Computed values

When a surface Co atom (bonded to 9 Co, and to C of the adsorbate; 0.1 Å above the adsorbate-free surface's top heavy atom; one of 3 alike) beside intact adsorbed CO on clean Co(0001) (surface coverage 1.19 nm⁻²) is calculated with r²SCAN ΔSCF on r²SCAN+rVV10 geometries (remark: about the mean of a spin-split line), the core-level Co 2p3/2 binding-energy shift (relative to the substrate's own line) is -0.08 eV, the initial-state part of the Co 2p3/2 shift (relative to the substrate's own line) is -0.15 eV and the final-state (screening) part of the Co 2p3/2 shift (relative to the substrate's own line) is 0.07 eV.